Calculated properties

According to r2SCAN+D3(BJ), In4Sn4BiSb3 (space group P-43m) (remark: doubtful: it includes the strain energy of another functional's geometry) has a ΔE_mix vs. F-43m InSnBi and F-43m InSnSb of -1.678 meV per atom.
At the HSEsol level, In4Sn4Bi3Sb (space group P-43m) (remark: doubtful: it includes the strain energy of another functional's geometry) shows a ΔE_mix vs. F-43m InSnBi and F-43m InSnSb of -0.909 meV per atom.